DFT results

Formula; Space group; System; Theory; Remark; Result; measured
NOSc₂; R3̄m, rhombohedral; (101̄4)-oriented surface; r2SCAN+rVV10; -; surface energy γ 1.62 J/m²; -
fergusonite yttrium niobate; -; tungsten at the niobium position; the study of a defect in HSE06 (with r2SCAN's lattice and size correction); -; "donor level below the CBM (HSE06) 1.47 eV; HSE06 defect acceptor level above the VBM 4.65 eV; ionisation energy of the defect's deepest level with respect to the nearer band edge (HSE06) 1.47 eV"; -
As₁₆Hg₇W; P1, triclinic; -; r²SCAN; -; V/N 26.9 Å3/atom; -
B₇Ga₂₄N₃₂Ru; P1, triclinic; -; r²SCAN; -; "crystal density 5.81 g/cm3; energy above the lowest-energy combination of other phases 254 meV atom⁻¹; cohesive energy per atom 4.77 eV per atom"; -
Cd₃Ta(H₂PO₃)₈·4H₂O; P1, triclinic; -; r2SCAN+rVV10; the magnetic order is undecided; "max. atomic moment 1.25 μB; magnetic polarization J 0.05 T; energetic preference for ferromagnetism over the lowest-lying alternative ordering 0.0 meV per magnetic atom"; -
CuFNbO₃; P1̄, triclinic; -; a learned potential, on slabs that it relaxed and DFT didn't; -; "weighted surface energy ⟨γ⟩ from the Wulff construction (slabs optimised with an ML potential, not with DFT) 0.81 J/m²; Wulff area fraction of the main facet family from slabs relaxed with a machine-learning potential but not with DFT 33 %; flatness of the equilibrium crystal shape from slabs relaxed with a machine-learning potential rather than DFT 1.27; elongation of the Wulff polyhedron based on surface slabs relaxed by a machine-learned force field instead of DFT 1.22; sphericity of the equilibrium crystal shape from slabs relaxed with a machine-learning potential rather than DFT 0.898"; -
NTaTi; P3m1, trigonal; (011̄2)-oriented surface; r²SCAN; -; surface energy γ 2.85 J/m²; -
C₂HN₇O₆; P2₁/c, monoclinic; -; r2SCAN+rVV10; -; "ε_STH − ε_VBM 1.82 eV; hole self-trapping energy 0.399 eV"; -
FeO₄₈Sc₇W₁₂; P1, triclinic; -; r²SCAN; the magnetic order is undecided; total magnetic moment per atom 0.07 Bohr magnetons per atom; -
Hg₄In₂MgTe₈; I4̄m2, tetragonal; -; r2SCAN+rVV10; -; V/N 34.6 Å3/atom; -
BaIr₂O₆; R3, rhombohedral; -; r²SCAN; -; "G-modulus 45 GPa; modulus of elasticity 116 GPa"; -
As₃SbTe₆; Cm, monoclinic; -; r2SCANh; -; V/N 32.0 Å3/atom; -
AlGeTe3; P-31m; -; HSE06; -; calculated smallest direct band-gap energy Eg,dir 1.79 eV; -
In₃O₇W; Cmcm, orthorhombic; -; r²SCAN; -; "crystal density 7.60 g/cm3; energy above the lowest-energy combination of other phases 89 meV atom⁻¹; cohesive energy per atom 5.06 eV per atom; DOS(EF) 0.21 per eV per atom"; -
vanadium pentoxide; P3̄m1, trigonal; -; r2SCAN+U; -; E_f -2.23 eV per atom; V2O5 (Pmmn): formation enthalpy -373 kcal/mol (298 K)
As₅Cs₃O₉; P31m, trigonal; germanium at the arsenic position; r2SCAN, against HSE06's band edges; -; "donor transition level below the conduction band minimum 2.08 eV; deepest defect transition level, from the nearer of the VBM and CBM 2.08 eV; acceptor transition level of the dopant relative to the valence-band maximum 2.37 eV"; -
Hf4ZrMnSb2; I4/mcm; (110) surface; r²SCAN; -; surface energy γ 1.29 J/m²; -
Ag₂K₂Se₄Sn; P2/c, monoclinic; neutral vacant selenium site, under selenium-rich conditions; r2SCAN+rVV10; -; formation energy 1.38 eV; -
Sc2Ru3Si4; C2/c; -; r²SCAN; -; "G-modulus 102 GPa; modulus of elasticity 258 GPa"; -
Cr₃NNb₃; Fd3̄m, cubic; (311)-oriented surface; r²SCAN; -; surface energy γ 2.73 J/m²; -
CN₂OS₂; P2₁2₁2₁, orthorhombic; -; HSE06; -; calculated band-gap energy 3.23 eV; -
Hf₂Na₆O₇; P1̄, triclinic; -; r2SCAN+rVV10; -; "crystal density 5.27 g/cm3; energy above the lowest-energy combination of other phases 15 meV atom⁻¹; cohesive energy per atom 5.24 eV per atom"; -
Cu7Al3; C2/m; (510) surface; BEEF-vdW, on RPBE's structures; -; ΔE_ads of S* (DFT, BEEF-vdW) -1.44 eV; -
Ca₃Cl₈Na₂; R3̄m, rhombohedral; -; r²SCAN; -; "G-modulus 7 GPa; modulus of elasticity 19 GPa"; -